formula; theory; remark; result
a single Cu adatom on Cu(111) with Ta in a quarter of its top layer; GGA-PBEsol; "not checked against measurements; the added element's arrangement is assumed"; "surface migration energy by the hopping mechanism, easiest direction 0.322 eV; E_a for exchange with a surface atom 0.449 eV"
single Cu adatom on the Cu/Ru(0001) surface alloy with 25% Cu in the top layer; r²SCAN+rVV10; "not checked against measurements; the slab's magnetism may be an artefact; the added element's arrangement is assumed"; surface migration energy by the hopping mechanism, easiest direction 0.183 eV